Calculated properties

With SG4, we obtain for ScSeF (C2/m) a harmonic average of the effective mass of holes over crystal directions of 0.704 m_e.
Calculations on t-zirconia (+2% biaxial strain parallel to (100), zero out-of-plane strain) with HSE06 yield a theoretical min. direct gap of 5.705 eV. In the lab, ZrO2 (tetragonal, P42/nmc) shows a smallest direct gap of 5.87 eV (film, nanostructure, 5 nm layers in Al2O3 nanolaminate, Al2O3 absorption subtracted, optical transmission and reflection).